[hybrid DFT (HSE06)] Sc2Rh5AlB2 in P4/mbm, C substituting for B, 1 in 8 (remark: doubtful: it includes the strain energy of another functional's geometry): energy of substitution = 2.15 eV
[AM05] LaTiPO in P4/nmm, Zr substituting for La, 1 in 8 (remark: doubtful: it includes the strain energy of another functional's geometry): energy of substitution = 1.08 eV